Computed values

According to hybrid DFT (HSE06), an O vacancy near the interface of monoclinic HfO2(001) on amorphous SiO2 (3.4 Å into the monoclinic HfO2 from interface 1, at a site bonded to 3 Hf) (remark: one site in one model; a metastable level; the defect moves or rebonds away from this site; a nearby site is lower; a lower state of another sort isn't counted; this method missed its lab check; includes rebonding) has a vertical level above valence band of monoclinic HfO2 (charge +2 to +1) of 5.33 eV, a vertical level above valence band of monoclinic HfO2 (charge +1 to +2) of 2.31 eV and a mass-weighted displacement ΔQ between the charge states (+2/+1) of 11.4 amu^½ Å.